[r²SCAN] amorphous GaZnO_x (Ga/Zn = 1/2), O atom (neighbours Ga at 1.88 Å (which has 4 O), Ga at 1.93 Å (5 O), Zn at 1.97 Å (3 O); 3.16 Å from the defect) at an O vacancy (charge +1; the missing O was bonded to 4 Zn; nearest metals Zn at 1.7 Å, Zn at 1.7 Å, Zn at 2.2 Å, Zn at 3.2 Å and Zn at 3.3 Å) (remark: a learned potential made the glass; the structure isn't a minimum in HSE06; this form is never the stable one in HSE06): net s spin on the atom (in its PAW sphere) = 0.005 electrons, net p spin on the atom (in its PAW sphere) = 0.038 electrons
[ωB97X-D3(BJ)] gas-phase protonolysis TS for SiCl(CH₃)₃ + CH₃OH → Si(CH₃)₃(OCH₃) + HCl, singlet path: H-Cl distance (forming bond) = 1.98 Å, H-Cl Mayer bond order (forming bond) = 0.17
[B2GP-PLYP-D3(BJ)//ωB97X-D3(BJ)] the gas-phase dissociation SiMe(NEt2) → Si(NEt2) + CH3 (remark: not checked against measurements): bond dissociation energy at 0 K = 2.99 eV
[transition-state theory on ωB97M-V//r²SCAN+rVV10] native oxide of molybdenum, modeled as amorphous MoO₃ with 4.1 OH per nm², MoO2Cl2 adsorbed on a full inhibitor layer of (dimethylamino)trimethylsilane (bound by SiMe3(NMe2) + H* → SiC3H9* + C2H7N; 2.7 per nm²), less one molecule per cell,, 1.46 nm² cell (remark: not checked against measurements; one patch of a glass that a learned potential made; with estimated vibrations): Arrhenius activation energy of molecular desorption (400 °C) = 0.93 eV, log10 of the rate constant of molecular desorption in s⁻¹ (250 °C) = 9.1, log10 of the rate constant of molecular desorption in s⁻¹ (400 °C) = 11.1, log10 of the rate constant of molecular desorption in s⁻¹ (550 °C) = 12.4
[transition-state theory on rev-vdW-DF2//r²SCAN+rVV10] clean Cu(111), tetrakis(dimethylamido)hafnium adsorbed on a full inhibitor layer of pyrrole (bound by pyrrole → C4H4N* + ½ H2; 4.0 per nm²), 1.48 nm² cell (remark: not checked against measurements; with estimated vibrations): Arrhenius activation energy of molecular desorption (250 °C) = 0.63 eV, log10 of the rate constant of molecular desorption in s⁻¹ (150 °C) = 11.5, log10 of the rate constant of molecular desorption in s⁻¹ (250 °C) = 13.0
[r²SCAN+rVV10//rev-vdW-DF2] Al/Sc-terminated Al₃Sc(111) with adsorbed HCHO (remark: the same calculation in rev-vdW-DF2 missed its lab check): adsorption energy (negative if bound) = -2.41 eV, formation energy (against CH4(g), H2O(g) and H2(g)) = 0.20 eV
[optB88-vdW//rev-vdW-DF2] the reaction BH3* → BH2* + H* on Mo(110) precovered with 23.2 B per nm², 1.12 nm² cell (remark: the same calculation in rev-vdW-DF2 missed its lab check on clean surfaces' barriers): activation barrier from the adsorbed reactant = 0.11 eV, energy of the transition state relative to the gas-phase reactant = -1.79 eV, energy of the transition state less that on the clean surface, both relative to the gas = 0.60 eV
[ωB97X-D3(BJ)] gaseous GaH3(thf), name: trihydrido(tetrahydrofuran)gallium: Ga-H distance (center to ligand) = 1.577 Å, Ga-O distance = 2.111 Å, smallest H-Ga-H angle = 118 degrees, largest H-Ga-H angle = 120 degrees, smallest H-Ga-O angle = 96 degrees, largest H-Ga-O angle = 98 degrees
[PBEsol on HSE06 geometries] tetragonal rutile SnO₂, Fe atom occupying a Sn lattice site, charge -1, spin 5/2, about D2h symmetry, nucleus: Fe with 6 O at 2.04 to 2.05 Å, part of the defect and with the most spin: net spin on the atom (in its Voronoi cell) = 4.068 electrons
[ωB97M-V] gas-phase reaction ZnBr2 + H2O → ZnBr(OH) + HBr (remark: not checked against measurements; the saddle lies below the separated products; the barrier from the reactants' complex may be much higher): activation enthalpy at 298 K (one step, from separated reactants) = 73.2 kJ/mol, Gibbs energy of activation at 298 K and 1 bar (one step, from separated reactants) = 107 kJ/mol, Gibbs energy of activation at 500 K and 1 bar (one step, from separated reactants) = 130 kJ/mol, Gibbs energy of activation at 700 K and 1 bar (one step, from separated reactants) = 153 kJ/mol, activation entropy at 298 K and 1 bar (one step, from separated reactants) = -113 J/(mol K)
[r²SCAN+rVV10] Ir(111) with a quarter monolayer of O adsorbed at fcc hollows in a (2×2) pattern, Ru atom (bonded to 4 O) of intact adsorbed RuO4, coverage 0.98 per nm² (remark: a bond of the surface opens): shortest bond length Ru-O = 1.67 Å, longest bond length Ru-O = 1.84 Å, height above the adsorbate-free surface's top heavy atom = 1.5 Å
[ωB97M-V//ωB97X-D3(BJ)] the gas-phase dissociative ionization e⁻ + MoCp(OH) → Mo(OH) + Cp⁺ + 2 e⁻ (remark: not checked against measurements): thermochemical threshold energy at 0 K = 12.42 eV
[r²SCAN+rVV10] β-Si3N4(0001) with 6.0 NH2 and 6.0 NH per nm², etch step (*N)2(*NH)SiF + HF(g) → (*N)2SiF2···*NH2 (HF adding across the Si-N back bond (to *NH); biaxially strained by -4%), 1.38 nm² cell (remark: not checked against measurements): adsorption energy before reaction (negative if bound) = -0.52 eV, reaction energy (from the separated reactants to the product) = 0.22 eV
[LAK on r²SCAN geometries] amorphous In-Ga-Zn oxide (In:Ga:Zn = 1:3:2), Ga atom (bonded to 4 O at 1.83 to 1.89 Å), defect-free, quenched sample 2 (remark: such values missed their lab check; a learned potential made the glass): quadrupole coupling C_Q of ⁷¹Ga = 15.7 MHz
[rev-vdW-DF2] OH-covered wurtzite ZnO(101̄0) with 3.0 terminal OH nm⁻², 3.0 bridging OH nm⁻² and 3.0 H₂O nm⁻², band of the bend of OH bonded to three Zn (mixed with the wag of OH2 bonded to Zn; the lower in wavenumber of 2 such; 4 modes per cell), 1.3 nm² cell (remark: such values missed their lab check in r2SCAN+rVV10): harmonic wavenumber (intensity-weighted mean) = 1012 cm-1
[PBE0-D3(BJ) on r²SCAN+rVV10 geometries] organosilicate glass (SiCOH) with 25% of its bridges as Si-CH₂-Si (Si₃₂C₁₆O₄₈H₃₂ model), one Xe atom, at one cell's lowest site, centred 3.44 Å from the nearest atom of the undisturbed glass, closest contact Xe to H 3.46 Å (remark: not checked against measurements; the glass is a bond-switching model): solution energy (from the free gas, negative if bound) = -0.42 eV